We ran r2SCAN on Ti on an Al site at the Σ9 (221)[11̄0] symmetric tilt grain boundary of CsCl-structured NiAl (on the Al site under the strongest compression, 1 solute/0.74 nm²) (remark: not checked against measurements) and found that its segregation energy E_seg (zero: solute substituting in bulk NiAl, negative: bound) is -0.19 eV.